Calculated properties

## gas-phase ligand exchange Co(tmeda)Cl2 + SiH3N(CH3)2 → Co(N(CH3)2)(tmeda)Cl + SiH3Cl, tmeda: tetramethylethylenediamine
ωB97X-D3(BJ) results
Co–N internuclear separation for the new bond in the first-listed product: 1.86 Å
Mayer bond order of the new Co-N bond in the first product: 0.87
net atomic charge of Co in the first product by Hirshfeld partitioning: 0.25 e
new Si–Cl bond length in the second product: 2.05 Å
MBO of the newly formed Si–Cl bond in product 2: 1.13
Hirshfeld atomic charge of Si in the second reaction product: 0.34 e